Compound & Symmetry & Functional & Result \\
\hline
C10H20I2N2O2Si2 & P21/c & r2SCAN+rVV10 & C 2p electron count per atom (filled states) 3.0; band center ε_2p − E_VBM of occupied C states -4.99 eV; O 2p electron count per atom (filled states) 4.6; band center ε_2p − E_VBM of occupied O states -5.24 eV; I 5p electron count per atom (filled states) 5.6; band center ε_5p − E_VBM of occupied I states -0.20 eV \\
full-Heusler ScCo2Sn & - & r²SCAN & Sn 5p electron count per atom (filled states) 3.3; centroid of the occupied Sn 5p PDOS (EF = 0) -3.76 eV \\
PtSn2 & P21/c & r²SCAN & Pt 5d electron count per atom (filled states) 9.0; centroid of the occupied Pt 5d PDOS (EF = 0) -3.66 eV; Sn 5s electron count per atom (filled states) 1.5; centroid of the occupied Sn 5s PDOS (EF = 0) -7.07 eV; Sn 5p electron count per atom (filled states) 2.4; centroid of the occupied Sn 5p PDOS (EF = 0) -3.13 eV \\
Fe4ZnGaC2 & P-6m2 & r²SCAN & Ga 4p electron count per atom (filled states) 2.3; centroid of the occupied Ga 4p PDOS (EF = 0) -4.48 eV; C 2p electron count per atom (filled states) 3.4; centroid of the occupied C 2p PDOS (EF = 0) -5.94 eV \\
Ca3Pt3Tl2Pb & Amm2, orthorhombic & r²SCAN & Pb 6s electron count per atom (filled states) 1.7; centroid of the occupied Pb 6s PDOS (EF = 0) -8.86 eV; Pb 6p electron count per atom (filled states) 2.9; centroid of the occupied Pb 6p PDOS (EF = 0) -2.88 eV \\
KIn2AcBr6 & R3, rhombohedral & r2SCAN+rVV10 & K 3p electron count per atom (filled states) 6.0; band center ε_3p − E_VBM of occupied K states -12.81 eV; In 5s electron count per atom (filled states) 1.9; band center ε_5s − E_VBM of occupied In states -2.12 eV; In 5p electron count per atom (filled states) 0.8; Ac 6d electron count per atom (filled states) 1.6 \\
ZrMn2GeC & Cmcm, orthorhombic & r²SCAN & Zr 4d electron count per atom (filled states) 2.9; centroid of the occupied Zr 4d PDOS (EF = 0) -3.09 eV; Mn 3d electron count per atom (filled states) 5.8; centroid of the occupied Mn 3d PDOS (EF = 0) -2.65 eV; Ge 4s electron count per atom (filled states) 1.4; centroid of the occupied Ge 4s PDOS (EF = 0) -9.77 eV \\
Y2BrCl2 & C2/m, monoclinic & r2SCAN+rVV10 & Y 4d electron count per atom (filled states) 1.8; band center ε_4d − E_VBM of occupied Y states -2.47 eV; Br 4p electron count per atom (filled states) 5.4; band center ε_4p − E_VBM of occupied Br states -4.64 eV; Cl 3p electron count per atom (filled states) 5.4; band center ε_3p − E_VBM of occupied Cl states -5.94 eV \\
Y2Cu2Ga3 & Cmcm, orthorhombic & r²SCAN & Y 4d electron count per atom (filled states) 2.1; centroid of the occupied Y 4d PDOS (EF = 0) -2.11 eV; Cu 3d electron count per atom (filled states) 9.7; centroid of the occupied Cu 3d PDOS (EF = 0) -3.09 eV; Ga 4s electron count per atom (filled states) 1.1; centroid of the occupied Ga 4s PDOS (EF = 0) -6.56 eV \\
KSrHgBi & F-43m & r2SCAN+rVV10 & Bi 6p electron count per atom (filled states) 4.7; band center ε_6p − E_VBM of occupied Bi states -0.95 eV \\
Y2Ni3RhSi4 & P-4m2, tetragonal & r²SCAN & Y 4d electron count per atom (filled states) 2.3; centroid of the occupied Y 4d PDOS (EF = 0) -2.98 eV; Ni 3d electron count per atom (filled states) 8.9; centroid of the occupied Ni 3d PDOS (EF = 0) -2.57 eV; Rh 4d electron count per atom (filled states) 8.4; centroid of the occupied Rh 4d PDOS (EF = 0) -3.45 eV \\
Y2V4Zn3N3 & C2/c, monoclinic & r²SCAN & N 2p electron count per atom (filled states) 4.1; centroid of the occupied N 2p PDOS (EF = 0) -5.44 eV \\
Y2FeSn4 & Amm2, orthorhombic & r²SCAN & Y 4d electron count per atom (filled states) 2.2; centroid of the occupied Y 4d PDOS (EF = 0) -2.26 eV; Fe 3d electron count per atom (filled states) 6.9; centroid of the occupied Fe 3d PDOS (EF = 0) -2.51 eV; Sn 5s electron count per atom (filled states) 1.4; centroid of the occupied Sn 5s PDOS (EF = 0) -7.66 eV \\
C18H16N2O2 & Pnc2, orthorhombic & r2SCAN+rVV10 & C 2p electron count per atom (filled states) 2.8; band center ε_2p − E_VBM of occupied C states -4.49 eV; H 1s electron count per atom (filled states) 0.7; band center ε_1s − E_VBM of occupied H states -4.99 eV; O 2p electron count per atom (filled states) 4.6; band center ε_2p − E_VBM of occupied O states -2.95 eV \\
ScHf2Pd4Si4 & Immm, orthorhombic & r²SCAN & Si 3p electron count per atom (filled states) 3.0; centroid of the occupied Si 3p PDOS (EF = 0) -3.72 eV \\
NH4GaBP2O8(OH) & P2_1/c, monoclinic & r²SCAN & O 2p electron count per atom (filled states) 5.0; band center ε_2p − E_VBM of occupied O states -2.94 eV \\
SrPdCuGa2 & I-4m2 & r²SCAN & Ga 4p electron count per atom (filled states) 2.5; centroid of the occupied Ga 4p PDOS (EF = 0) -2.50 eV \\
NaSr2CeS4 & P2/m & r2SCAN+rVV10 & Ce 5d electron count per atom (filled states) 1.7; Ce 4f electron count per atom (filled states) 1.2; band center ε_4f − E_VBM of occupied Ce states -0.25 eV; S 3p electron count per atom (filled states) 5.1; band center ε_3p − E_VBM of occupied S states -2.84 eV \\
Sr3Hf2ZrAs6 & C2/m & r²SCAN & Hf 5d electron count per atom (filled states) 2.7; Zr 4d electron count per atom (filled states) 2.7; As 4s electron count per atom (filled states) 1.6; centroid of the occupied As 4s PDOS (EF = 0) -10.51 eV; As 4p electron count per atom (filled states) 4.3; centroid of the occupied As 4p PDOS (EF = 0) -2.44 eV \\
CeMg2Si2-type BaPd2As2 & - & r²SCAN & As 4p electron count per atom (filled states) 3.8; centroid of the occupied As 4p PDOS (EF = 0) -3.29 eV \\
LiCeCl5 & C2/c, monoclinic & r2SCAN+rVV10 & Ce 5d electron count per atom (filled states) 1.9; Ce 4f electron count per atom (filled states) 1.0; band center ε_4f − E_VBM of occupied Ce states -0.73 eV; Cl 3p electron count per atom (filled states) 5.4; band center ε_3p − E_VBM of occupied Cl states -1.08 eV \\
FeAuSb6 & C2/m, monoclinic & r2SCAN+rVV10 & Fe 3d electron count per atom (filled states) 7.1; centroid of the occupied Fe 3d PDOS (EF = 0) -1.86 eV; Au 5d electron count per atom (filled states) 9.5; centroid of the occupied Au 5d PDOS (EF = 0) -5.90 eV; Sb 5s electron count per atom (filled states) 1.7; centroid of the occupied Sb 5s PDOS (EF = 0) -9.74 eV \\
B1 lead(II) telluride & - & r2SCAN+rVV10 & Pb 6s electron count per atom (filled states) 1.9; band center ε_6s − E_VBM of occupied Pb states -7.61 eV; Pb 6p electron count per atom (filled states) 1.8; Te 5s electron count per atom (filled states) 1.8; band center ε_5s − E_VBM of occupied Te states -10.69 eV; Te 5p electron count per atom (filled states) 4.4 \\
Ta2TeSe3 & P-6m2, hexagonal & r2SCAN+rVV10 & Ta 5d electron count per atom (filled states) 3.9; centroid of the occupied Ta 5d PDOS (EF = 0) -2.84 eV; Te 5s electron count per atom (filled states) 1.8; centroid of the occupied Te 5s PDOS (EF = 0) -11.05 eV; Te 5p electron count per atom (filled states) 4.1; centroid of the occupied Te 5p PDOS (EF = 0) -2.84 eV \\
C10H4Br2N4S4 & P2_1/c, monoclinic & r2SCAN+rVV10 & S 3p electron count per atom (filled states) 3.3; band center ε_3p − E_VBM of occupied S states -4.43 eV; Br 4p electron count per atom (filled states) 5.0; band center ε_4p − E_VBM of occupied Br states -3.49 eV \\
C13H7Cl2F4Hg2NO2 & P2_1, monoclinic & r2SCAN+rVV10 & N 2p electron count per atom (filled states) 1.9; band center ε_2p − E_VBM of occupied N states -7.61 eV; H 1s electron count per atom (filled states) 0.7; band center ε_1s − E_VBM of occupied H states -5.12 eV; Hg 5d electron count per atom (filled states) 9.8; band center ε_5d − E_VBM of occupied Hg states -5.52 eV \\
In15GaBi4 & P4/mmm, tetragonal & r2SCAN+rVV10 & In 5s electron count per atom (filled states) 1.4; centroid of the occupied In 5s PDOS (EF = 0) -4.44 eV; In 5p electron count per atom (filled states) 1.6; centroid of the occupied In 5p PDOS (EF = 0) -3.75 eV; Ga 4s electron count per atom (filled states) 1.4; centroid of the occupied Ga 4s PDOS (EF = 0) -5.01 eV \\
KLiSb2Cl8 & P-1 & r2SCAN+rVV10 & K 3p electron count per atom (filled states) 6.0; band center ε_3p − E_VBM of occupied K states -11.73 eV; Sb 5s electron count per atom (filled states) 1.9; band center ε_5s − E_VBM of occupied Sb states -7.11 eV; Sb 5p electron count per atom (filled states) 2.0; Cl 3p electron count per atom (filled states) 5.5 \\
Ba6Rh2PdAu & R3, rhombohedral & r²SCAN & Ba 5p electron count per atom (filled states) 6.0; centroid of the occupied Ba 5p PDOS (EF = 0) -13.90 eV; Rh 4d electron count per atom (filled states) 9.1; centroid of the occupied Rh 4d PDOS (EF = 0) -1.57 eV; Pd 4d electron count per atom (filled states) 9.7; centroid of the occupied Pd 4d PDOS (EF = 0) -2.71 eV \\
Na4Sc3CrSe8 & R-3m, rhombohedral & r²SCAN & Sc 3d electron count per atom (filled states) 1.6; Cr 3d electron count per atom (filled states) 4.6; band center ε_3d − E_VBM of occupied Cr states -2.06 eV; Se 4p electron count per atom (filled states) 4.9; band center ε_4p − E_VBM of occupied Se states -2.20 eV \\
Cs3CdMn2Cl9 & P-3m1, trigonal & r2SCAN+U+rVV10 & Cl 3p electron count per atom (filled states) 5.7; band center ε_3p − E_VBM of occupied Cl states -1.70 eV \\
CdIn2I2Cl2 & C2/m, monoclinic & r2SCAN+rVV10 & Cd 4d electron count per atom (filled states) 10; band center ε_4d − E_VBM of occupied Cd states -8.14 eV; In 5s electron count per atom (filled states) 1.9; band center ε_5s − E_VBM of occupied In states -2.35 eV; In 5p electron count per atom (filled states) 0.9; I 5p electron count per atom (filled states) 5.4 \\